crystal  symmetry  case  method  remark  result
TaSi₂ (tantalum disilicide)  P6₂22, No. 180  K_Ta defect  DFT-r2SCAN  -  Bader charge of K 0.44 e; magnetic moment of K 0 μB; relaxation volume 13.9 Å³; shortest K-Si distance 2.67 Å; shortest K-Ta distance 3.27 Å
single interstitial K atom in a-Ta₃N₅  -  charge: +1, configurational average over supercells  DFT-r2SCAN  a learned potential made the glass  Bader charge of K (at the start of migration) 0.80 e; net spin moment (at the start of migration) 0.0 μB; distance from K to its nearest atom (at the start of migration) 2.50 Å; strain energy of the glass (at the start of migration) 0.17 eV